Calculated properties

1. rhombohedral Ti2Sn(PO4)3 (space group R-3c): r2SCAN+U effective density of valence states at 300 K 3.8e+20 per cm³, distance to the next valence band of its spin 0.00 eV, distance to the valence top of the other spin 2.19 eV
2. tetragonal MoCrNi14 (space group P4/mmm): r²SCAN mean Bader charge (Mo) 0.75 e, mean Bader charge (Cr) 0.89 e, mean Bader charge (Ni) -0.12 e
3. cubic YPdCuSn (space group F-43m): r²SCAN electrons per atom (filled shells, Y 4d) 2.3, band centre from the Fermi level (filled shells, Y 4d) -2.65 eV, electrons per atom (filled shells, Pd 4d) 9.3, band centre from the Fermi level (filled shells, Pd 4d) -3.24 eV, electrons per atom (filled shells, Cu 3d) 9.8, band centre from the Fermi level (filled shells, Cu 3d) -3.11 eV
4. orthorhombic Pt2B (space group Pnnm): r²SCAN electrons per atom (filled shells, Pt 5d) 8.9, band centre from the Fermi level (filled shells, Pt 5d) -3.46 eV, electrons per atom (filled shells, B 2p) 2.5, band centre from the Fermi level (filled shells, B 2p) -5.14 eV
5. Mg2NiIn (space group P63/mmc): r²SCAN states at the Fermi level 0.37 per eV per atom
6. Y2CuScTe5 (space group Cmc21): r2SCAN+rVV10 hole mass (along a) 0.20 m_e, hole mass (along c) 0.94 m_e, hole mass (along b) 1.1 m_e
7. hexagonal Zr4AuInC2 (space group P-6m2): r²SCAN nearest neighbours (Zr–C) 2.30 Å, nearest neighbours (Zr–Au) 2.97 Å, nearest neighbours (Zr–In) 3.17 Å
8. monoclinic CeNdBr5 (space group P2_1/m): r2SCAN+rVV10 nearest neighbours (Nd–Br) 2.96 Å, nearest neighbours (Ce–Br) 3.02 Å
9. triclinic NaNp4O12 (space group P-1): r2SCAN+U energy above hull 28 meV/atom, density 6.98 g/cm³
10. tetragonal V14MoRh (space group P4/mmm): r²SCAN bulk modulus 195 GPa
11. triclinic Ac4Co3FeO12 (space group P-1): r2SCAN+U volume 12.1 Å³/atom
12. orthorhombic TiAuGaAl (space group Pmmm): r²SCAN mean Bader charge (Ti) 1.25 e, mean Bader charge (Au) -1.86 e, mean Bader charge (Ga) -0.39 e, mean Bader charge (Al) 1.00 e
13. orthorhombic ordered Cs0.2Rb0.8I (space group Immm): r2SCAN+rVV10 theoretical band gap 4.41 eV
14. orthorhombic Sr2InGaSe5 (space group Cmc2_1): r2SCAN+rVV10 field gradient Vzz (In) 3.00 ×10²¹ V/m², field gradient's asymmetry (In) 0.02, quadrupole coupling size (In) 56.1 MHz, highest NQR line (In) 9.34 MHz, field gradient Vzz (Ga) -3.34 ×10²¹ V/m², field gradient's asymmetry (Ga) 0.75
15. C11H8N4O7 (space group P-1): HSE06 theoretical least direct gap 2.81 eV, theoretical band gap with spin-orbit coupling 2.75 eV
16. triclinic C16H22N10O10 (space group P-1): r2SCAN+rVV10 mean Bader basin volume (C) 9.3 Å³, mean Bader basin volume (H) 5.8 Å³, mean Bader basin volume (O) 15.4 Å³, mean Bader basin volume (N) 7.7 Å³